HfMnIr$_{2}$ in Pmmm by r2SCAN meta-GGA => magnetic moment per atom 0.00 μ_B/atom
Y$_{2}$Fe$_{7}$B$_{3}$ in P6/mmm by r2SCAN meta-GGA => magnetic moment per atom 0.00 μ_B/atom